Simulation summary

hybrid DFT (HSE06) run on Ti2Fe2RhPtAl2 (P-4m2) (remark: doubtful: it includes the strain energy of another functional's geometry) finished: formation energy = -0.72 eV atom⁻¹
hybrid DFT (HSE06) run on Pb5Mg2Se2Te5 (R3m) finished: calculated bandgap = 0.86 eV